Simulation summary

compound  space group  case  method  remark  result
Ag3NbSe3Te  R3m, no. 160  -  TASK  -  onset of strong absorption (10 per μm) 2.354 eV; reflectance at 589 nm 24.15 %; refractive index at 589 nm 2.930; extinction coefficient at 589 nm 0.070; refractive index at 193 nm 1.845; extinction coefficient at 193 nm 0.751
PtCoAl  P63/mmc, no. 194  -  r2SCAN meta-GGA  doubtful  volume 13.1 Å³ per atom
NbTi2O6  P-31m, no. 162  -  TPSS  -  density of states within about 0.2 eV of the Fermi level 0.584 states/eV per atom; spin polarisation near the Fermi level 53.02 %; largest spin moment on one atom 0.275 μB
Cu4CoSi2S7  C2, no. 5  -  HSE06 hybrid DFT  not the ground state  volume 18.0 Å³ per atom
BaLaMnRuO6  I-4, no. 82  -  PBEsol+DMFT  -  calculated band gap 0.37 eV
F  R-3m  at 2 GPa  vdW-DF2  -  electron effective mass 1.25 electron masses
GdAg3Cl6  R-3, no. 148  -  PBE+U  -  formation energy -1.55 eV per atom
LaMn2  Fd-3m, no. 227  cell parameters taken from LaAl2  PBEsol+DMFT  -  largest lasting moment of a d shell in the paramagnet 3.665 μB; largest instantaneous moment of a d shell 3.787 μB